When sodium incorporated on the cobalt sublattice in CoSi2 in Fm-3m (rich limits set by the pure elements or spontaneous vacancies, ignoring other compounds) is calculated with PBEsol on r²SCAN geometries (remark: not checked against measurements), the E$_{sol}$(Na), Co-rich, μ_Na = E$_{bulk}$(Na) is 5.17 eV and the E$_{sol}$(Na), Si-rich, μ_Na = E$_{bulk}$(Na) is 3.44 eV. We ran PBE0-D3(BJ)//ωB97X-D3(BJ) on the gas-phase ion-pair formation e⁻ + GaMe2(SMe) → GaMe(SMe)⁺ + CH3⁻ + e⁻ (remark: not checked against measurements) and found that its thermochemical threshold at 0 K is 9.54 eV. When Sn on In's site next to a vacancy of In in InGaZnO4 in P2/m (Ga and Zn ordered in rows, charge -1, spin 1/2, on the In site with 6 O at a mean 2.19 Å and the In site with 6 O at a mean 2.19 Å, about C1 symmetry, nucleus: In with 6 O at 2.13 to 2.22 Å, 5.06 Å from the atom with the most spin) is calculated with HSE06 (remark: the isotropic part lacks core polarization), the isotropic part of the ¹¹⁵In hyperfine interaction is -6.10 MHz and the anisotropic ¹¹⁵In hyperfine interaction constant b (A∥ = a + 2b) is 0.25 MHz. When a Ga atom (in CH3Ga; bonded to C, and to 3 Ir of the surface) of reacted GaMe3 (split into CH3Ga (on Ir) and 2 × CH3 (on Ir)) on clean (111) surface of iridium (surface concentration Γ = 0.98 nm⁻²) is calculated with r²SCAN+rVV10 (remark: other products may be lower), the Ga–C bond length is 1.94 angstrom, the d$_{min}$(Ga_ads–Ir_surf) is 2.49 angstrom, the Ga-Ir bond length to surface (max) is 2.53 angstrom and the height relative to the topmost heavy atom of the surface before adsorption is 2.0 angstrom. We ran scalar-relativistic ωB97M-V on a single gas-phase pair of neutral He and Ca atoms (lowest electronic state found, classical scattering, repulsive part of the potential, vs. center-of-mass energy) (remark: not checked against measurements) and found that its diffusion cross section at 100 eV is 1.31 Å², its diffusion cross section at 300 eV is 0.585 Å², its diffusion cross section at 1000 eV is 0.207 Å² and its diffusion cross section at 3000 eV is 0.0619 Å². When a Ga atom (neighbours O at 1.83, 1.85, 1.86 and 1.88 Å; nearest metal Ga at 2.94 Å; 3.86 Å from the defect) at an O vacancy holding two H (charge +1; as one H on metal and a hydroxyl; the missing O was bonded to 3 Ga; nearest metals Ga at 1.9 Å, Ga at 1.9 Å, Ga at 2.5 Å, Ga at 3.3 Å and Ga at 3.5 Å) in amorphous Ga2O3 is calculated with LAK on r²SCAN geometries (remark: a learned potential made the glass; this form is never the stable one in HSE06), the local s spin magnetization inside the PAW sphere is 0.005 electrons, the p spin population ρ$_p$ inside the atom's PAW sphere is 0.004 electrons and the d-projected spin population within the atomic PAW sphere is 0.001 electrons. When the transition state for the gas-phase protolysis reaction MoO$_2$I$_2$ + HCOOH → MoO$_2$(HCOO)I + HI (along the singlet reaction coordinate) is calculated with ωB97X-D3(BJ), the length of the developing hydrogen–iodine bond is 1.65 angstrom and the Mayer bond order of the forming H-I bond is 0.86. When KC8 in Fddd (r2SCAN structure, axes a < b < c) is calculated with r²SCAN, the G/A (ballistic) across (111) is 0.450 ×10¹⁵ S/m². When gaseous GeCl2Br⁻ (singlet, anion of: bromodichlorogermyl radical) is calculated with ωB97X-D3(BJ), the harmonic wavenumber of normal mode 1 of 6 in order of increasing frequency is 103 cm⁻¹, the harmonic wavenumber of normal mode 2 of 6 in order of increasing frequency is 112 cm⁻¹, the harmonic wavenumber of normal mode 3 of 6 in order of increasing frequency is 148 cm⁻¹, the harmonic wavenumber of normal mode 4 of 6 in order of increasing frequency is 237 cm⁻¹, the harmonic wavenumber of normal mode 5 of 6 in order of increasing frequency is 310 cm⁻¹ and the harmonic wavenumber of normal mode 6 of 6 in order of increasing frequency is 339 cm⁻¹. When gaseous Si2Cl6 (name: hexachlorodisilane (HCDS)) is calculated with ωB97M-V without VV10//ωB97X-D3(BJ) (remark: not checked against measurements), the mean electronic polarisability at zero frequency is 19.4 Å3. When a Ga atom (with a share of the trapped electrons; neighbours O at 1.86, 1.87 and 1.89 Å; nearest metal Ga at 2.40 Å; 2.95 Å from the defect) at interstitial H (charge -1; as a hydroxyl; nearest metals Zn at 2.6 Å, In at 2.6 Å, In at 2.7 Å, Ga at 3.0 Å and Ga at 3.1 Å) in amorphous InGaZnO_x (In/Ga/Zn molar ratio 1/3/2) is calculated with LAK ΔSCF on r²SCAN geometries (remark: not checked against measurements; a learned potential made the glass; metals trap two of the electrons, and in HSE06 such forms are almost never as stable as charge +1; without the cell's charged background, about 0.2 eV higher per unit of positive charge), the gallium 2p core-level binding energy minus its mean value in the film without defects is -0.64 eV. When the reaction Ru(acac)2(CO)2 → Ru(acac)2(CO)* + CO (Ru(acac)2(CO)2 = bis(acetylacetonato)dicarbonylruthenium) at a full inhibitor layer of acetic acid (bound by AcOH + OH* → C2H3O2* + H2O; 3.4 per nm²), less one molecule per cell, on amorphous SiO2 with 4.1 OH per nm² (1.45 nm² cell) is calculated with HSE06-D3(BJ)//r²SCAN+rVV10 (remark: not checked against measurements; one patch of a glass that a learned potential made; the slab has a lower form), the transition-state energy referenced to the reactants at infinite separation is 0.95 eV, the E$_a$ from the adsorbed state is 2.02 eV, the increase in TS energy caused by the inhibitor, relative to the uninhibited surface, each at its best site is 0.42 eV, the final-state energy with products adsorbed, relative to reactants at infinite separation is 0.46 eV and the reaction energy from the separated reactants to the separated products is 0.72 eV. We ran optB88-vdW//rev-vdW-DF2 on the conversion of adsorbed CH$_3$C(C)CH$_2$ and adsorbed oxygen into adsorbed CH$_3$C(C)CH and adsorbed OH on Ru(0001) (remark: the same calculation in rev-vdW-DF2 missed its lab check) and found that its activation barrier with respect to the separately adsorbed reactants is 1.53 eV. When the electron-induced heterolytic cleavage ReOF$_5$ → ReF$_5$⁺ + O⁻ in the gas phase is calculated with B2GP-PLYP-D3(BJ)//ωB97X-D3(BJ) (remark: not checked against measurements), the thermochemical threshold at 0 K is 14.19 eV. When rutile TiO2 with 2 Ga for Ti and 1 O vacancy in 8 formula units (lowest arrangement found, (110) film at -2% biaxial strain, space group Cm) is calculated with r²SCAN+rVV10 (remark: not checked against measurements; for one orientation of the dopants), the effective number of nearest neighbors around Ti is 5.5, the maximum titanium offset with respect to its site in the ideal structure is 0.32 angstrom and the maximum oxygen offset with respect to its site in the ideal structure is 0.20 angstrom. We ran HSE06 on interstitial Ti in diamond cubic Si in Fd-3m (charge +1, spin 3/2, about Td symmetry, nucleus: Si with 4 Si at 2.35 to 2.36 Å, 5.95 Å from the atom with the most spin, mean of 12 alike) (remark: the isotropic part lacks core polarization) and found that its ²⁹Si isotropic hyperfine coupling constant is -2.35 MHz and its ²⁹Si anisotropic hyperfine parameter b (with A∥ = a + 2b) is -0.17 MHz. When F on O's site in amorphous In-Ga oxide (In:Ga = 1:2) (charge -1, as a fluoride ion, with two electrons trapped near it, with F bonded to Ga at 1.95 Å, In at 2.17 Å, In at 2.28 Å) is calculated with r²SCAN (remark: a learned potential made the glass; the ion has left its site, so it's more like an interstitial near a neutral vacancy), the highest local vibrational mode frequency of the defect (harmonic, frozen host) is 448 cm⁻¹ and the Bader partial charge on that fluorine is -0.80 e. We ran binary-encounter-Bethe (BEB) theory on Hartree-Fock orbitals with an ωB97M-V threshold on gaseous Ti(NEtMe)4 (name: tetrakis(ethylmethylamido)titanium) (remark: not checked against measurements; Hartree-Fock's electronic state may differ from DFT's) and found that its total electron-impact ionization cross section at 50 eV is 42.4 Å², its total electron-impact ionization cross section at 70 eV is 45.2 Å², its total electron-impact ionization cross section at 100 eV is 44.3 Å², its total electron-impact ionization cross section at 200 eV is 35.3 Å², its total electron-impact ionization cross section at 500 eV is 20.8 Å² and its total electron-impact ionization cross section at 1000 eV is 12.6 Å². We ran rev-vdW-DF2 on CH$_2$CCH$_2$* on Si-terminated IrSi(011) (setting with b < a < c) (remark: this method missed its lab check on binding energies) and found that its Gibbs adsorption energy within the harmonic approximation at 200 °C and 10 Pa is -0.48 eV, its Gibbs adsorption energy within the harmonic approximation at 300 °C and 10 Pa is -0.20 eV and its Gibbs adsorption energy within the harmonic approximation at 400 °C and 10 Pa is 0.08 eV. We ran ωB97M-V/SMD//B3LYP-D4 with 12 explicit outer waters on the aqueous equilibrium [WO4]²⁻ + C3H4O4 ⇌ [WO2(C3H2O4)(OH)2]²⁻ (ligand, in any protonation state: malonate) (remark: not checked against measurements, and ωB97M-V/SMD's mean absolute error on binding constants is 1.8 log units) and found that its log K value for the reaction at 25 °C is 7.4 and its standard Gibbs free energy change for the reaction at 25 °C is -42.3 kJ mol⁻¹. We ran transition-state theory on r²SCAN+rVV10 on the reaction [C4H9O3P]H* + HfCp(NMe2)3 → [C4H9O3P]Hf(C5H5)(NMe2)2* + HNMe2 (HfCp(NMe2)3 = (cyclopentadienyl)tris(dimethylamido)hafnium) at a full inhibitor layer of butylphosphonic acid (bound by BuPO3H2 → PC4H10O3* + ½ H2; 5.4 per nm²), less one molecule per cell, on bare Cu(111) (1.48 nm² cell, gas at 10 Pa) (remark: not checked against measurements; from a constrained structure, not a true saddle; the reference layer relaxed to a lower form; the separated products may be too high; with estimated vibrations) and found that its common logarithm of the net per-site reaction rate in s⁻¹ at 150 °C, competition from other reactions ignored is -15.4, its common logarithm of the net per-site reaction rate in s⁻¹ at 250 °C, competition from other reactions ignored is -13.0 and its common logarithm of the net per-site reaction rate in s⁻¹ at 350 °C, competition from other reactions ignored is -11.3. When an interstitial boron atom ($\mathrm{B_{i}}$) in wurtzite GaN (charge state +3, free-carrier scattering neglected, defect concentration 1 × 10²⁰ cm⁻³, directionally averaged) is calculated with r²SCAN + T-matrix and Boltzmann transport (remark: this method missed its lab check on dopants that give free carriers; the defect's scattering is probably a little low), the κ$_{ph}$ at T = 200 K is 96.0 W/mK, the κ$_{ph}$ at T = 400 K is 56.2 W/mK and the κ$_{ph}$ at T = 600 K is 42.9 W/mK. We ran r²SCAN on interstitial P in 3C-SiC in F-43m (in the lowest form on its migration path) (remark: a rival form or path lies close; not checked against measurements) and found that its charge-state +1 relaxation volume, Fermi level pinned to the valence band edge is 25.1 Å3 and its Ω$_{rel}$ for q = +1 with E$_F$ at the conduction-band minimum is 24.6 Å3. We ran r²SCAN+rVV10 on sodium- and aluminum-codoped wurtzite ZnO, with 16.7% and 16.7% of cation sites occupied, respectively (0 GPa, Zn$_{32}$Na$_8$Al$_8$O$_{48}$ quasirandom supercell, single configuration, one polar domain) (remark: this method missed its lab check) and found that its d33 piezoelectric coefficient is 15.1 pm/V, its d31 piezoelectric coefficient is -6.9 pm/V, its d15 piezoelectric coefficient is -12.5 pm/V and its d$_{33}$,f of a substrate-clamped film along the c axis is 7.41 pm/V. We ran r²SCAN+rVV10 on layered hexagonal (held flat) AlN with Cr on 4.17% of the cation sites (stress-free, one quasi-random Al46Cr2N48 cell) (remark: not checked against measurements) and found that its a-axis lattice parameter is 3.299 angstrom and its lattice parameter c is 4.128 angstrom. When the gas-phase reaction PEt3 → PHEt2 + C2H4 is calculated with PBE0-D3(BJ) (remark: not checked against measurements), the ΔH‡ (298 K), one step is 290.0 kJ mol⁻¹ and the one-step activation entropy at 298 K and 1 bar is 9 J/(mol K). We ran HSE06 ΔSCF on r²SCAN+rVV10 geometries on a hydroxylated α-Al$_2$O$_3$(0001) substrate with 5.1 × 10¹⁴ terminal and 5.1 × 10¹⁴ bridging OH groups per cm² (remark: its calibration, in a metal, may not carry over) and found that its Al 2p3/2 core-level binding energy of an interior atom about 6 Å below the surface (relative to vacuum, calibrated against one experimental peak) is 79.76 eV. We ran r²SCAN+rVV10 on La-doped wurtzite AlN with La on 16.7% of cation sites ((0001) film, biaxial strain ε = +1%, one quasi-random cation arrangement in an Al$_{40}$La$_8$N$_{48}$ cell) (remark: not checked against measurements) and found that its static k value perpendicular to the c-axis at fixed strain is 11.40 and its static dielectric constant parallel to c at constant strain, ε$_∥$^S is 13.24. We ran rev-vdW-DF2 on a stepped Mo(321) slab with one Zn-for-Mo substitution in its topmost atomic plane (remark: this method missed its lab check on pure metals) and found that its Zn-for-Mo substitution energy vs. solid zinc and molybdenum is -0.89 eV and its segregation energy relative to the equivalent site 4.0 Å below the surface (negative if this site is favored) is -1.44 eV. We ran r²SCAN-D4/SMD//B3LYP-D4 on Ge–Ge bond scission in the Ge model cluster Ge(GeH$_3$)F$_2$–GeH$_3$ by F⁻(aq) (associative pathway, 3 additional explicit waters, etchant concentration 1 mol/L) (remark: this method missed its lab check; no saddle was found, so a constrained structure stands in for it) and found that its relative Gibbs energy of TS1 (Ge-F formation, 25 °C, separated reactants taken as zero) is 30.9 kJ mol⁻¹. We ran r²SCAN+rVV10 on an unsupported (111) nanosheet comprising 5 cationic layers of orthorhombic Pca21-HfO$_2$ (polar c axis, F⁻ adsorption on the positive face and H⁺ adsorption on the negative face, 1 of each per 45 Å² surface cell) (remark: not checked against measurements) and found that its interplanar spacing of cation planes 1 and 2, indexed from the surface the polarization points toward is 2.943 angstrom, its interplanar spacing of cation planes 2 and 3, indexed from the surface the polarization points toward is 2.936 angstrom, its interplanar spacing of cation planes 3 and 4, indexed from the surface the polarization points toward is 2.943 angstrom and its interplanar spacing of cation planes 4 and 5, indexed from the surface the polarization points toward is 2.927 angstrom. We ran r²SCAN + T-matrix and Boltzmann transport on interstitial Zn in BN in F-43m (charge +2, no free-carrier scattering, 1e20 defects/cm³) (remark: this method missed its lab check on dopants that give free carriers; the defect's scattering is probably a little low) and found that its lattice thermal conductivity reduction at 300 K is 69 % and its 300 K thermal resistivity rise due to defects is 2.8 m K/kW.